With r2SCAN, we obtain for a Ga atom (bonded to 4 O; 3.92 Å from the defect) at an O vacancy holding one H (charge +1; as H on metal; the missing O was bonded to 3 Ga; nearest metals Ga at 1.9 Å, Ga at 2.2 Å, Ga at 2.5 Å, Ga at 3.4 Å and Ga at 3.4 Å) in amorphous In-Ga-O with In:Ga = 1:5 (remark: such values missed their lab check; a learned potential made the glass; includes a lasting rearrangement of the glass) a quadrupole coupling C_Q of ⁷¹Ga of -22.3 MHz and a field-gradient asymmetry η of 0.29.
With LAK on r2SCAN geometries, we obtain for a Ga atom (bonded to 4 O; to 5 O without the defect; 2.28 Å from the defect) at an O vacancy (charge 0; the missing O was bonded to 3 Ga; nearest metals Ga at 1.5 Å, Ga at 1.6 Å, Ga at 2.3 Å, Ga at 3.4 Å and Ga at 3.4 Å) in amorphous Ga-Zn-O with Ga:Zn = 5:1 (remark: such values missed their lab check; a learned potential made the glass) a quadrupole coupling C_Q of ⁷¹Ga of -15.8 MHz.